Simulation summary

Within DFT (PBE), Al7InN4P4 [Cm] is found to have an energy of mixing from In2NP and Al2NP in the Pmc21 structure of 37.69 meV/atom.